Calculated properties

transition-state theory on rev-vdW-DF2//r2SCAN+rVV10 gives the reaction BuCCH → C6H9* + H* (by C-H scission, opening one of the surface's Si-N bonds; BuCCH = 1-hexyne) on amorphous Si3N4 with 4.3 NH2 and 4.3 NH per nm² (1.16 nm² cell, gas at 10 Pa) (remark: this method missed its lab check on sticking probabilities; its edge-sharing tetrahedra may be unusually reactive; one patch of a glass that a learned potential made; the slab has a lower form) a Arrhenius activation energy of the reaction from the adsorbed state (250 °C) of 1.58 eV, a log10 of the rate constant of the reaction from the adsorbed state in s⁻¹ (250 °C) of -3.1, a log10 of the reverse rate constant in s⁻¹ (250 °C) of 0.1 and a log10 of the forward rate per site in s⁻¹, ignoring the reverse reaction (250 °C) of -10.1.